HSE06-D3(BJ)//r²SCAN+rVV10 predicts that the etch step (*O)2SiF2 + NH3(g) → (*O)SiF2(NH2) + *OH (NH3 breaking the Si-O back bond; once the site has reacted with 1 HF) on amorphous SiO2 with 4.1 OH per nm² (at the Si that starts bonded to F at 1.57, F at 1.58, O at 1.59 and O at 1.61 Å, whose 1.59 Å bond breaks, 1.45 nm² cell) (remark: one patch of a glass that a learned potential made; one site of one small amorphous model; other bonds change too; the surface is metastable, as it has a lower form) has a computed electronic gap of the thin slab model with surface-bound products, counting surface states of 7.36 eV.
r²SCAN predicts that a Ga dangling bond (backed by three N) with added Cl near the interface of Al2O3 on Al0.25Ga0.75N(0001) (0.8 Å from the Al2O3/Ga-face Al0.25Ga0.75N(0001) interface (interface 1), on the Al0.25Ga0.75N side) (remark: one site in one model; the site was built around H, so may be tight; a lower structure may be missing; not checked against measurements) has a binding energy with respect to atomic Cl (positive = exothermic binding), q = 0 → 0 of 3.09 eV, an E_bind(Cl) (relative to the isolated atom, εF at the VBM of Al0.25Ga0.75N, positive if exothermic) of 0.78 eV, a BE w.r.t. free Cl atom (positive = bound, midgap EF in Al0.25Ga0.75N) of 2.23 eV and a BE w.r.t. free Cl atom (positive = bound, EF at Al0.25Ga0.75N CB edge) of 3.01 eV.
r²SCAN+rVV10 predicts that polar orthorhombic (Pca21) HfO2 with Ce on 6.25% of the cation sites ((111) film at +2% biaxial strain, one quasi-random Hf30Ce2O64 cell, uniform polarization reversal with the polar and spacer layers swapping roles) (remark: not checked against measurements) has a total energy change on polarization reversal with the dopant configuration frozen of 0.0 meV per formula unit, a half the switched polarization along c of 46.7 μC/cm2 and a Ps (⊥ film plane) of 26.6 μC/cm2.
r²SCAN gives the polar Pca2₁ phase of HfO2 with 6.25 cat.% Sc and compensating vacancies on 1.56% of O sites (biaxially strained (+3%) (001) film, one Hf30Sc2O63 special quasi-random supercell, monodomain state, direction 1 the long axis and direction 3 the polar axis, with P measured from fluorite) (remark: not checked against measurements) an elastic modulus C11 of 55 GPa, an elastic modulus C22 of 329 GPa, an elastic modulus C33 of 328 GPa, an elastic modulus C23 of 83 GPa, an elastic modulus C13 of -2 GPa and an elastic modulus C12 of -13 GPa.
rev-vdW-DF2 gives tetragonal pentamolybdenum trisilicide [I4/mcm] a maximum phonon frequency without LO-TO splitting of 466 cm⁻¹, a zero-point vibrational energy of 0.044 eV/atom and a S_vib at 298 K per mole of formula units of 203.2 J/(mol K).
HSE06 on r²SCAN geometries gives an O atom (bonded to 1 In, 1 Ga and 2 Zn; 2.98 Å from the defect) at interstitial H (charge -1; as a hydroxyl; nearest metals Zn at 2.5 Å, Zn at 2.6 Å, Ga at 2.7 Å, Zn at 2.8 Å and Ga at 3.2 Å) in a-InGaZnO4 (cooling rate 3 K/ps) (remark: such values missed their lab check; a learned potential made the glass; metals trap two of the electrons, and in HSE06 such forms are almost never as stable as charge +1; includes a lasting rearrangement of the glass) a ¹⁷O NMR quadrupolar coupling parameter C_Q of -3.05 MHz.
rev-vdW-DF2//r²SCAN+rVV10 gives the reaction SiCl4(g) + H* → SiCl3* + HCl(g) (exchange with a surface group; the two bonds swap partners) at a surface Si atom on H/Si(110) (surface cell area 1.25 nm²) (remark: not checked against measurements) a reactant adsorption energy (negative if bound) of -0.30 eV, an E_rxn (separated products vs. separated reactants) of 0.64 eV, a ΔE_rxn from the separated reactants to the adsorbed products, prior to desorption of 0.44 eV and an E_des (product) of 0.20 eV.
HSE06 ΔSCF on r²SCAN+rVV10 geometries gives an F atom (in F5Mo; bonded to Mo; F-Mo 1.90 Å; one of 4 alike) of the adsorbed product of the step N-H* + MoF6 → N-MoF5* + HF on β-Si3N4 (0001) facet functionalized with NH2 at 6.0/nm² and NH at 6.0/nm² (adsorption density 0.67 nm⁻²) (remark: not checked against measurements; the product may have lower forms) a ΔEB(F 1s) relative to Mo-bonded F in MoF6 gas of -5.36 eV.
PBE0-D3(BJ)/SMD//B3LYP-D4 gives the aqueous cleavage of the Ge-Ge bond of Ge(GeH3)(OH)2-GeH3 (a cluster model of germanium) by HF2⁻ with NH4⁺ (3 further explicit waters, etchant at 1 mol/L, its parts already together, an alternative to the lowest path found, associative path) (remark: this method missed its lab check; ωB97M-V's barriers for Ge and SiGe are far above those from measured etch rates) a Gibbs free energy barrier at 25 °C (largest rise from the reactants or any preceding minimum) of 124.7 kJ/mol.
PBEsol ΔSCF on r²SCAN geometries gives F on O's site next to a vacancy of O in monoclinic ZrO2 [P21/c] (charge +1, on the O site with 4 Zr at 2.15 to 2.27 Å and the O site with 3 Zr at 2.05 to 2.16 Å, atom: O with 4 Zr at 2.13 to 2.33 Å, 2.6 Å from the defect) (remark: such values missed their lab check) an O 1s core-level shift relative to the same site in the perfect crystal of 0.38 eV and an O 1s core-level shift with respect to the site-averaged pristine bulk value of 0.60 eV.
r²SCAN+rVV10 gives one Pb atom on free-standing monolayer 1H-WS2 with a vacancy of one W and three of its S neighbours (cut from the upper face) (where it lands from above) (remark: this method missed its lab check) a height above the mid-plane of the sheet of 2.44 angstrom.
scalar-relativistic r²SCAN predicts that an isolated neutral Zr–Os atom pair (energetically most favorable electronic state identified) has an energy of the next electron configuration found above the lowest at 0.35 Å separation of 0.26 eV, an energy of the next electron configuration found above the lowest at 0.4 Å separation of 0.23 eV, an energy of the next electron configuration found above the lowest at 0.45 Å separation of 0.03 eV, an energy of the next electron configuration found above the lowest at 0.5 Å separation of 0.45 eV, an energy of the next electron configuration found above the lowest at 0.6 Å separation of 0.11 eV and an energy of the next electron configuration found above the lowest at 0.7 Å separation of 0.35 eV.
RPBE//rev-vdW-DF2 gives the fragmentation of adsorbed CH3C(CH)NCCH2 into CH3CCH and CH2CN adspecies on Si-terminated CoSi2(111) (remark: not checked against measurements) a reaction energy at infinite separation of the adsorbed species of 0.09 eV.
ωB97M-V/SMD//B3LYP-D4 with no outer waters predicts that Hf(OH)2(H2O)6²⁺ (aq) (triangular dodecahedron, spin multiplicity 1) has a Hf–OH Wiberg bond index of 0.83, a min. Hf–O(aqua) Wiberg bond order (WBO) of 0.30 and a largest Wiberg index between hafnium and any aqua ligand of 0.34.
B2GP-PLYP-D3(BJ)//ωB97X-D3(BJ) predicts that the gas-phase dissociative ionization e⁻ + SiMeCl3 → SiCl3⁺ + CH3 + 2 e⁻ (remark: not checked against measurements) has a thermodynamic threshold (T = 0 K) of 11.76 eV.
r²SCAN+rVV10 on rescaled rev-vdW-DF2 geometries predicts that B in place of one Pt atom 1.0 Å below the Si-terminated PtSi(011) surface (axes b < a < c) (remark: the same calculation in rev-vdW-DF2 missed its lab check on pure metals; a host atom moved far off its site) has an E_subst for B replacing Pt, with μ(B) = E(BH3, gas) − (3/2)E(H2, gas) and μ(Pt) = E(solid Pt) per atom of 1.51 eV and an energy of segregation from the corresponding site 4.0 Å deep to this site (negative if favorable) of -0.12 eV.
HSE06 gives oxygen vacancy (V_O) close to the interface between amorphous Hf0.5Zr0.5O2 and amorphous SiO2 (at a depth of 3.1 Å in amorphous SiO2 from interface 1, 2-fold coordinated by Si, EF = E_VBM of a-Hf0.5Zr0.5O2, relative to molecular O2) (remark: one site in one model; not checked against measurements) a ΔHf (q = 0) of 6.01 eV.
r²SCAN gives the polar Pca2₁ phase of Hf0.5Zr0.5O2 with 3.12 cat.% Ca and compensating vacancies on 1.56% of O sites (εxx = εyy = -3% referred to the polar phase's (001) plane, this phase's own lowest-energy orientation, one SQS realization, Zr16Hf15CaO63) (remark: not checked against measurements) a shortest lattice parameter of the pseudocubic cell of 4.904 angstrom, an intermediate axis length of the pseudocubic unit cell of 5.111 angstrom and a longest pseudocubic lattice constant of 5.329 angstrom.
PBEsol ΔSCF on r²SCAN+rVV10 geometries gives an N atom (in C6H18HfN3; bonded to 2 C and Hf) of the adsorbed product of the step Hf(NMe2)4 → Hf(NMe2)3* + NMe2* on bare wurtzite ZnO(10-10) (coverage 0.75 per nm²) (remark: its lab check passed, but had no case like this; the product may have lower forms) a N 1s BE (vs. E_vac of the adsorbate-free surface, one-point calibration to experiment) of 403.07 eV.
optB88-vdW//r²SCAN+rVV10 gives the reaction BuNH2* → BuNH2 at a full inhibitor layer of butylamine (bound by BuNH2 + OH* → C4H10N* + H2O; 3.6 per nm²) on amorphous Al2O3 surface with an OH density of 7.2 nm⁻² (1.11 nm² surface unit cell) (remark: r2SCAN+rVV10 missed its lab check on layers' densities and losses; one patch of a glass that a learned potential made; other bonds change too; the slab has a lower form) an E_rxn, separated final state of 1.17 eV.
RPBE gives the (0001) surface of ruthenium covered by one quarter of a monolayer of chlorine (remark: the added element's arrangement is assumed) a work function φ of 4.76 eV.
rev-vdW-DF2//r²SCAN+rVV10 gives the reaction Ir(HCOO)3* → Ir(HCOO)3(g) at the added Ir atom (originally bonded to 3 Ir) on Ir(111) with an adatom (1.59 nm² cell) (remark: not checked against measurements; a state may be metastable) a desorption energy of the etching product of 4.14 eV.
r²SCAN predicts that Ta-doped Σ9 (114)[1-10] symmetric tilt grain boundary in bcc Mo (one segregated atom for every 0.84 nm² of boundary) (remark: this method missed its lab check) has an energy change on moving the solute from a substitutional site in bulk Mo to the most stable segregation site of -0.40 eV.
r²SCAN predicts that oxygen interstitial (O_i) in a-In-Ga-Zn-O with In:Ga:Zn = 1:1:2 (charge 0, as a peroxide ion, with O bonded to Zn at 1.98 Å, In at 2.30 Å, In at 2.33 Å, and O bonded to Zn at 2.05 Å, Zn at 2.30 Å) (remark: a learned potential made the glass; the holes would rather be in the valence band) has a d_O–O of 1.490 angstrom, a highest harmonic frequency from a partial Hessian of the defect atoms only of 853 cm⁻¹ and a Bader charge averaged over those O atoms of -0.71 e.
PBE0-D3(BJ)//ωB97X-D3(BJ) predicts that RhCl(PF3)2 + AlI3 → RhI(PF3)2 + AlClI2 (gas-phase ligand exchange) (remark: not checked against measurements) has a H(products) − H(reactants) at 298 K of -42.3 kJ/mol.
HSE06-D3(BJ)//r²SCAN+rVV10 gives the reaction Ge2H6(g) → Ge2H5* + H* (dissociative adsorption; Ge2H5 goes to the Ge atom and H to the Si atom) at the two atoms of one dimer (bare Si and bare Ge) on clean Si(001)-(2×1) (surface cell area 2.36 nm²) (remark: r2SCAN+rVV10 missed its lab check on barriers; a barrierless path may exist) an Ea (relative to the adsorbed state) of 0.47 eV, a transition state energy with respect to the isolated reactants of -0.50 eV, an energy barrier of the reverse step of 2.12 eV and an overall reaction barrier, maximum energy rise from any state to a subsequent state of 0.47 eV.
r²SCAN+rVV10 predicts that O-deficient, Ba-doped monoclinic ZrO2 (P21/c), 3.12% of cation sites holding Ba and 1.56% of O sites empty for charge neutrality (εxx = εyy = +2% referred to the polar phase's (001) plane, this phase's own lowest-energy orientation, one SQS realization, Zr31BaO63) has a mean Born charge of barium of 2.91 e, a mean Born charge of zirconium of 5.29 e and a mean Born charge of oxygen of -2.65 e.
PBEsol + defect scattering theory gives an Al vacancy in Pt2Al3 [P-3m1] (Al site, Wyckoff position 2d) (remark: not checked against measurements) an average residual resistivity per at.% over crystal directions, dilute limit of 12.7 μΩ cm per at.%.
r²SCAN+rVV10 predicts that tetragonal (P42/nmc) Hf0.5Zr0.5O2 with Sc on 12.5% of the cation sites and compensating vacancies on 3.12% of the O sites (clamped to the polar phase's (111) plane at 0% biaxial strain, in its own lowest orientation, one quasi-random Hf14Zr14Sc4O62 cell) (remark: not checked against measurements) has a shortest lattice parameter of the pseudocubic cell of 5.061 angstrom, an intermediate axis length of the pseudocubic unit cell of 5.062 angstrom and a longest pseudocubic lattice constant of 5.148 angstrom.
PBE0-D3(BJ)/SMD//B3LYP-D4 gives the aqueous cleavage of the Si-O bond of SiF3-OPO(OH)2 (a cluster model of phosphosilicate glass) by HF with H3O⁺ (associative mechanism, 3 additional explicit waters, preformed etchant complex at 1 mol/L) (remark: this method missed its lab check) a G_rel of the product complex (25 °C, reference: infinitely separated reactants) of -15.3 kJ/mol.
rev-vdW-DF2 gives COOH(ads) → CO2(ads) + H(ads) on Si-terminated IrSi(011) (axes b < a < c) (remark: not checked against measurements) a reaction energy at infinite separation of the adsorbed species of -0.11 eV.
RPBE predicts that the asymmetric 44.4° grain boundary (1 -11 5)/(-1 -1 1) (Σ21) in L12 Al3Sc (remark: not checked against measurements) has a grain-boundary energy γGB of 0.89 J m-2.